Computed values

At the optB88-vdW level, a neutral Hf-on-Pd antisite (site 2 of 5) in HfMnPd14 [P4/mmm] (32-atom cell) (remark: doubtful: the average over energy may be far from the value at the Fermi level itself, and can even change the other way) shows a DOS near E$_F$ (about ±0.4 eV) of 0.880 states/eV per atom.
At the r²SCAN level, yttrium disilicide (YSi$_2$) [P6/mmm] shows a DOS near E$_F$ (about ±0.4 eV) of 0.501 states/eV per atom.
At the HSE level, ScPdNiSi3 [C2/m] shows a DOS near E$_F$ (about ±0.4 eV) of 0.298 states/eV per atom.
At the r2SCAN+SOC level, Pb replacing Al (Pb$_{Al}$) in Hf$_2$ZrAl [P4/mmm] (1 in 8) shows a DOS near E$_F$ (about ±0.4 eV) of 0.824 states/eV per atom.
According to HSE, a neutral Ga vacancy (V$_{Ga}$) (site 2 of 3) in Ca$_4$MgGa$_3$ [P4/mmm] (32-atom cell) has a DOS near E$_F$ (about ±0.4 eV) of 0.410 states/eV per atom.
At the r2SCAN+rVV10 level, neutral antisite Sn on the Au sublattice (Sn$_{Au}$) in AuCu$_3$Sn$_2$Bi$_2$ [P3m1] (32-atom cell) shows a DOS near E$_F$ (about ±0.4 eV) of 0.364 states/eV per atom.
According to r²SCAN, Ag$_7$Sn$_3$ [C2/m] has a DOS near E$_F$ (about ±0.4 eV) of 0.301 states/eV per atom, a Hill shear modulus of 15.47 GPa, a Young's modulus E in the Hill approximation of 43.68 GPa, a ν$_H$ of 0.412, a longitudinal acoustic velocity (polycrystalline average) of 3.294 km/s and a transverse acoustic velocity v$_T$ in polycrystalline form of 1.276 km/s.
At the HSE level, Cr replacing Mo (Cr$_{Mo}$) (site 1 of 4) in TaMo$_4$CN$_4$ [P3m1] (25% Cr) shows a DOS near E$_F$ (about ±0.4 eV) of 0.392 states/eV per atom.
At the r²SCAN level, neutral antisite In on the Ag sublattice (In$_{Ag}$) in La$_3$RhAg$_2$In$_3$ [P31m] (27-atom cell) shows a DOS near E$_F$ (about ±0.4 eV) of 0.781 states/eV per atom.
At the r²SCAN level, a neutral O vacancy (next to 2 Ru and 1 W) in RuWO5 [Amm2] (28-atom cell) shows a DOS near E$_F$ (about ±0.4 eV) of 0.257 states/eV per atom.
At the SOGGA level, TaPtGe [P2$_1$/m] shows a DOS near E$_F$ (about ±0.4 eV) of 0.357 states/eV per atom.
At the rev-vdW-DF2 level, Sn replacing Al (Sn$_{Al}$) in YPd$_5$Al$_2$ [Fmmm] (1 in 8) shows a DOS near E$_F$ (about ±0.4 eV) of 0.264 states/eV per atom.
At the optPBE-vdW level, B replacing Te (B$_{Te}$) in Hf$_3$Te$_2$ [I4/mmm] (10% B) shows a DOS near E$_F$ (about ±0.4 eV) of 0.639 states/eV per atom.
According to HSE, Bi replacing Te (Bi$_{Te}$) in HfMoS$_2$Te$_2$ [P-6m2] (12.5% Bi) has a DOS near E$_F$ (about ±0.4 eV) of 0.346 states/eV per atom.
According to AM05, neutral antisite Pt on the Sn sublattice (Pt$_{Sn}$) in Pt$_9$InSn$_2$ [P4/mmm] (24-atom cell) has a DOS near E$_F$ (about ±0.4 eV) of 0.813 states/eV per atom.
According to r²SCAN, Ni2ZnSn4 [C2/m] has a DOS near E$_F$ (about ±0.4 eV) of 0.357 states/eV per atom.